Hf₆In₂S (space group No. 225), Zn(In), 1 of 8 replaced | DFT-HSE06 | calculated gap between filled and empty levels: 0.000 eV
GeO₄Sr₂ (space group No. 11), neutral Fᵢ, 28-site supercell | DFT-r2SCAN | net spin moment of the cell: 1 μB | largest spin moment on one atom: 0.463 μB
SbSc₆Se₅ (space group No. 12) | DFT-r2SCAN | volume: 21.3 Å³ per atom
pyrite-type GeN₂ | DD-RSH-CAM | calculated widest gap near the Fermi level: 4.205 eV | calculated gap between filled and empty levels: 4.205 eV